Computed values

## hydroxylated (0001) surface of wurtzite ZnO with 5.6 bridging OH groups per nm², reacted SiHMe3 (split into C3H9Si (on O) and H (on Zn)), θ = 0.92 nm⁻²
r²SCAN on r²SCAN+rVV10 geometries results
remark: the slab has an unscreened polarization field; other products may be lower
shift of the vacuum level by the adsorbate (relative to the adsorbate-free surface): 1.43 eV

## Si0.5Ge0.5(100)-(2×1), with one H on each dimer atom, adsorbed product of the step Si-H* + InMe3 → Si-InMe2* + CH4, coverage 0.82 per nm²
r²SCAN on r²SCAN+rVV10 geometries results
remark: one random arrangement of the alloy; the product may have lower forms
shift of the vacuum level by the adsorbate (relative to the adsorbate-free surface): -0.25 eV